Al substituted at the Nb position in non-crystalline Ni60Nb40, mean over sites
functional: DFT (r2SCAN)
remark: a learned potential made the glass
net Bader charge of Al: 1.06 e
Al Bader volume: 10.4 Å3
on-site magnetic moment of Al: 0.0 μB
shortest interatomic distance from Al: 2.53 Å

layered Ruddlesden-Popper perovskite Sr3Ti2O7, (001) film at +1% biaxial strain, space group Fmm2, the ideal Ruddlesden-Popper cell's axes a ≤ b, single domain at 0 K and fixed strain
functional: DFT-PBEsol
remark: the same calculation in r2SCAN+rVV10 missed its lab check; functionals disagree on whether it's polar; the cell is polar, so this may be a frozen ferroelectric's response; its symmetry isn't settled
static relative permittivity εr (lowest principal value): 27.0
second-largest eigenvalue of the total (electronic + ionic) dielectric tensor: 590
largest eigenvalue of the static dielectric tensor: 1420

elementary step *Si2H6 + *F → *SiH3SiH2 + *HF on the Si-terminated RhSi(011) surface (MnP structure, b < a < c)
functional: rev-vdW-DF2
remark: not checked against measurements; an adsorbate has partly split
reaction energy with each species adsorbed separately: 0.50 eV

silicon (Si), substitutional C neighboring substitutional Au, net spin 1 μB at charge 0 and 2 μB at charge -1
functional: hybrid DFT (HSE06)
remark: the spin is unsure; such values missed their lab check
relaxation energy in charge state 0, from the equilibrium geometry of charge state -1: 0.11 eV
mean number of phonons emitted (Huang–Rhys factor) on relaxing in charge state 0 from the charge -1 geometry: 5.4
effective phonon energy at charge 0, 0/-1 configuration coordinate: 20 meV
relaxation energy in charge state -1, from the equilibrium geometry of charge state 0: 0.12 eV
mean number of phonons emitted (Huang–Rhys factor) on relaxing in charge state -1 from the charge 0 geometry: 5.6
effective phonon energy at charge -1, 0/-1 configuration coordinate: 21 meV

amorphous SiO2 with 4.1×10¹⁴ OH/cm², reaction O-H* + Zr(NMe2)4 → O-Zr(NMe2)3* + HNMe2 (Zr(NMe2)4 = tetrakis(dimethylamido)zirconium) at a full inhibitor layer of acetic acid (bound by AcOH + OH* → C2H3O2* + H2O; 3.4 per nm²), less one molecule per cell,, 1.45 nm² cell
functional: optB88-vdW//r2SCAN+rVV10
remark: not checked against measurements; one patch of a glass that a learned potential made; the slab has a lower form
energy of the adsorbed products relative to the separated reactants: -2.67 eV
ΔE_rxn (separated reactants → separated products): -1.68 eV

Ti(C2H5)Br3* + H* → TiBr3* + C2H6* on γ-TiAl(110) (Al termination)
functional: r2SCAN+rVV10//rev-vdW-DF2
remark: the same calculation in rev-vdW-DF2 missed its lab check; a much lower path may exist; the slab's lower magnetic state isn't used
activation energy relative to the separately adsorbed reactants: 1.41 eV

gallium nitride (GaN), Pt dopant on a Ga site, net spin 3 μB at charge 0 and 2 μB at charge -1
functional: DD-r2SCAN
charge-state transition level (0/−) referenced to the VBM: 2.63 eV
charge-state transition level (0/−) under the CBM: 1.06 eV

gas-phase dissociative ionization e⁻ + TaMe → Ta⁺ + CH3 + 2 e⁻
functional: r2SCAN-D4//ωB97X-D3(BJ)
remark: not checked against measurements; an atom's spin-orbit lowering may be too small
minimum energy thermochemically required for the reaction at 0 K: 9.74 eV